WC run on ordered Sc0.125In0.125Al0.75N (Cm) (remark: doubtful: it includes the strain energy of another functional's geometry) finished: formation energy referenced to the P3m1 phases of InAl3N4 and ScAl3N4 = -6.611 meV atom⁻¹